Calculated properties

compound; system; theory; remark; energy of the solute at its most stable segregation site minus that at an interstitial site in bulk MoSi2 [eV]
interstitial N at the coincidence interface of tetragonal MoSi2(110) with bcc Ta(110); one solute atom per 1.06 nm², matched at 3:7 surface cells, rotated by 24.7°, Ta strained by 1.4% and -3.1%; GGA-PBEsol; "not checked against measurements; an idealized interface, with no sites tried inside the Ta"; -5.03